formula & space group & functional & remark & onset of direct absorption at 1 per μm [eV] & theoretical onset above band gap [eV] & onset of direct absorption at 10 per μm [eV] & direct absorption at 589 nm [per μm] & efficiency of an ideal solar cell 0.5 μm thick by direct absorption [%] \\
\hline
NaAcW2O8 & I-4 & r²SCAN shifted to the HSE06 gap & - & 6.02 & 0.08 & 6.28 & 0.00 & 0.0 \\
bismuth manganese bromide Bi2MnBr8 & C2/m & r²SCAN+U+rVV10 shifted to the HSE06 gap & - & 3.54 & 0.54 & 4.00 & 0.00 & 1.2 \\
Sm3ONSe2 & C2/m & r²SCAN shifted to the HSE06 gap & 4f levels left out & 3.14 & 0.28 & 3.32 & 0.00 & 3.7 \\
C10H24AlNO & P-1 & r²SCAN+rVV10 shifted to the HSE06 gap & - & 5.73 & 0.23 & 6.77 & 0.00 & 0.0 \\